CH3CHCH2 on W(110) by r2SCAN+rVV10//rev-vdW-DF2 (remark: the same calculation in rev-vdW-DF2 missed its lab check) => chemisorption or physisorption energy (negative if bound) -2.19 eV, ΔE_form (ref. CH4(g) and H2(g)) 0.98 eV
Hf(OEt)4 adsorbed on Si(100)-(2×1), with one H on each dimer atom, molecular adsorption, coverage 0.42 nm⁻² by r2SCAN+rVV10 (remark: not checked against measurements; counts from the monomer, though the vapour can be largely dimers) => E_slab+ads − E_slab − E_ads,free -0.65 eV
butanal adsorbed on Mo(110), with half a layer of O in threefold hollows (2×1), molecular adsorption, coverage 0.89 nm⁻² by rev-vdW-DF2 (remark: not checked against measurements) => E_slab+ads − E_slab − E_ads,free -1.45 eV
adsorbed SiCl2I2 on Si-terminated tetragonal MoSi2(112) by rev-vdW-DF2 (remark: this method missed its lab check; an adsorbate has partly split) => chemisorption or physisorption energy (negative if bound) -0.95 eV, E_form using HCl, SiH4, HI and H2 gases as references -3.82 eV
CO adsorbed on a freestanding MoS2 monolayer with one S vacancy per 16 top-layer S sites, molecular adsorption, coverage 0.72 nm⁻² by rev-vdW-DF2//r2SCAN+rVV10 (remark: not checked against measurements; its spin isn't that in which it was relaxed; not fully relaxed) => E_slab+ads − E_slab − E_ads,free -1.02 eV
pyridine adsorbed on bare monoclinic HfO2(001), molecular adsorption, coverage 0.95 nm⁻² by HSE06-D3//r2SCAN+rVV10 (remark: the surface is metastable, as it has a lower form; a bond of the surface opens) => E_slab+ads − E_slab − E_ads,free -2.26 eV
Zr(OEt)4 adsorbed on α-cristobalite SiO2(101) with 4.9 single silanols per nm², molecular adsorption, coverage 0.61 nm⁻² by rev-vdW-DF2//r2SCAN+rVV10 (remark: the same calculation in r2SCAN+rVV10 missed its lab check; counts from the monomer, though the vapour can be largely dimers) => E_slab+ads − E_slab − E_ads,free -1.33 eV
NH3 adsorbed on Cl-precovered Rh(111) with 7.0 Cl atoms per nm², 1.01 nm² surface supercell by rev-vdW-DF2 (remark: this method missed its lab check on clean surfaces) => chemisorption or physisorption energy (negative if bound) -1.15 eV, change in adsorption energy relative to the clean surface (positive = weaker binding) -0.01 eV